UAs$_{2}$ (space group No. 129); HSE06 (remark: in its own antiferromagnetic order); net magnetization: 0.00 μB per atom
β-FeSe (space group P4/nmm); HSEsol (remark: in its own antiferromagnetic order); net magnetization: 0.00 μB per atom
L12 FePd$_{3}$ (space group No. 221); vdW-DF2; net magnetization: 1.05 μB per atom; vs experiment: saturation moment per atom = 1.09 μB (Cu3Au type, 0 K, ordered state)
PbFe12O19 (space group P63/mmc); HSE06+D3 (remark: D3 may have made this false); net magnetization: 0.62 μB per atom; vs experiment: saturation moment per atom = 0.613 μB (magnetoplumbite, low temperature)